At the r2SCAN+rVV10 level, layered hexagonal Al0.67Sc0.33N (layers constrained to be planar) co-doped with 4.17% Ca on the cation sublattice and 4.17% O on the anion sublattice (σ = 0, single SQS configuration, Al30Sc16Ca2N46O2) shows an effective coordination of N atoms of 4.5, an average bond distance of N to its bonded neighbors of 2.018 Å, an effective coordination of O atoms of 3.9 and an average bond distance of O to its bonded neighbors of 2.065 Å.
According to r2SCAN+rVV10, polar orthorhombic (Pca21) ZrO2 with V on 12.5% of the cation sites and N on 6.25% of the anion sites (σ = 0, single SQS configuration, Zr28V4O60N4) (remark: the polar phase is strongly distorted; a more distorted form of the stress-free polar phase is lower) has an effective coordination of N atoms of 1.0 and an average bond distance of N to its bonded neighbors of 1.658 Å.
According to r2SCAN+rVV10, wurtzite-structure AlN containing 8.33 at.% magnesium and 4.17 at.% tantalum relative to total cations (σ = 0, single SQS configuration, Al42Mg4Ta2N48) has an effective coordination of N atoms of 3.9 and an average bond distance of N to its bonded neighbors of 1.903 Å.
According to r2SCAN+rVV10, wurtzite AlN with Mg on 4.17% of the cation sites and Ta on 2.08% of the cation sites (stress-free, one quasi-random Al45Mg2TaN48 cell) has an effective coordination of N atoms of 4.0 and an average bond distance of N to its bonded neighbors of 1.895 Å.
According to r2SCAN+rVV10, layered hexagonal Al0.67Sc0.33N alloyed with B (16.7% of the cation sublattice), flat layers imposed (wz (0001) in-plane lattice, ε∥ = -1%, 1 SQS, Al24Sc16B8N48) has an effective coordination of N atoms of 2.4 and an average bond distance of N to its bonded neighbors of 1.715 Å.
According to r2SCAN+rVV10, rock salt-type Al0.83Sc0.17N:Lu (12.5% of cations) (σ = 0, single SQS configuration, Al34Sc8Lu6N48) has an effective coordination of N atoms of 5.6 and an average bond distance of N to its bonded neighbors of 2.095 Å.
At the r2SCAN+rVV10 level, wurtzite-structure GaN containing 16.7 at.% magnesium and 16.7 at.% hafnium relative to total cations (σ = 0, single SQS configuration, Ga32Mg8Hf8N48) shows an effective coordination of N atoms of 3.9 and an average bond distance of N to its bonded neighbors of 1.985 Å.
At the r2SCAN+rVV10 level, (Ca, V)-codoped AlN in the rocksalt structure (25% and 12.5% of cation sites, respectively) (σ = 0, single SQS configuration, Al30Ca12V6N48) shows an effective coordination of N atoms of 3.9 and an average bond distance of N to its bonded neighbors of 1.991 Å.